DFT results

| compound | symmetry | theory | result |
|---|---|---|---|
| UY2CeO8 | Pmmm | r2SCAN meta-GGA | effective mass of electrons 3.60 m_e |
| PtSO4 | I222 | r2SCAN+rVV10 shifted to the HSE06 gap | n(0) 1.89; optical permittivity ε_opt 3.59; RI at 589 nm 1.93; birefringence in the long-wavelength limit 0.319; birefringence value (Δn) at λ = 589 nm 0.363; Abbe's number 30 |
| SnFe2CrC | C2/m | r2SCAN meta-GGA | average volume per atom 12.7 Å³ per atom |
| Ru2HfY | P4/mmm | r2SCAN meta-GGA | ρλ product along the least favorable axis 11.8 ×10⁻¹⁶ Ω m² |
| MoSr3O6 | P21/c | r2SCAN meta-GGA | electron effective mass along the b axis 0.95 m_e; electron effective mass me* at 10° from a 1.1 m_e; electron effective mass at 10° from the normal to the ab plane 2.1 m_e |
| TiPo | P63/mmc | r2SCAN meta-GGA | ε″ (interband, 3 eV) 7.7; ε″ (interband, 5 eV) 13 |
| FrCmTe2 | P63/mmc | r2SCAN+rVV10 | total magnetic moment 0.00 μB per formula unit |
| In10Pb6S21 | C2/m | r2SCAN meta-GGA | distance between the nearest indium and sulfur atoms 2.53 angstrom; distance between the nearest lead and sulfur atoms 2.78 angstrom |